Simulation summary

compound; space group; case; theory; calculated energy band gap [eV]
AlIn2Sc; P4/mmm, No. 123; on the lattice of YIn2Al; DFT-r2SCAN; 0.00